Computed values

compound  symmetry  case  method  remark  formation energy E_f [eV]
Sn2GeSi9  Pmm2  neutral Si-on-Ge antisite, 48-atom cell, from the pure elements  LDA  doubtful: it includes the strain energy of another functional's geometry  0.01
Y2Sc4AlN7  R-3m  neutral N vacancy (site 2 of 4), supercell size: 42 atoms, reference: pure elements  HSE06  doubtful: it includes the strain energy of another functional's geometry  3.65
Ba2Pd4ZnIn3  C222  neutral Pd vacancy (site 2 of 3), supercell size: 30 atoms, reference: pure elements  HSE06  doubtful: it includes the strain energy of another functional's geometry  1.24
La3Cu4P4  Immm  neutral La vacancy (14-fold site), supercell size: 33 atoms, reference: pure elements  r2SCAN+D3(BJ)-ATM  doubtful: it includes the strain energy of another functional's geometry  3.36
HfSnSi2O8  Cmmm  neutral H interstitial, supercell size: 48 atoms, reference: pure elements  r²SCAN  doubtful: it includes the strain energy of another functional's geometry  2.47
In5AlAs2Sb4  Pm  neutral In on the Sb site (site 1 of 4), supercell size: 24 atoms, reference: pure elements  HSE06  doubtful: it includes the strain energy of another functional's geometry  1.93
In3Al3As4Sb2  Cm  neutral Sb-on-In antisite (next to 3 As and 1 Sb), 36-atom cell, from the pure elements  rev-vdW-DF2  -  1.44
ordered Sn0.0625Ge0.9375  Cm  neutral Sn on the Ge site (site 14 of 15), 48-site supercell, μ_Sn at the Sn-rich limit  PET-OMAD-S (machine-learned potential)  -  0.20